Computed values

When P on Si's site next to a vacancy of C in 4H-SiC (space group P63mc) (in its lowest form at each charge) is calculated with DFT-HSE06 (remark: not checked against measurements), the minimum eigenvalue of the elastic dipole tensor P(q = -1), electron chemical potential at the VBM (positive for a defect that expands the host) is -22.5 eV, the intermediate principal double-force moment of the defect (elastic dipole, positive = expansive), charge -1, Fermi level at the top of the valence band is 2.8 eV and the most positive principal value of the elastic dipole tensor for charge state -1, Fermi level pinned at the VBM (positive for an expansive defect) is 9.3 eV.